DFT results

L10 RhV by PBEsol → formation energy from the elements -0.4 eV/atom
Pb5SnS5Te (P3m1) by MACE-MPA-0 (machine-learned potential) → formation energy from the elements -0.5 eV/atom
WNi4 (I4/m) by rMS-RPBEl → formation energy from the elements -0.1 eV/atom
ZrNb2TaS8 (P3m1) by HSE06+D3(BJ) → formation energy from the elements -1.3 eV/atom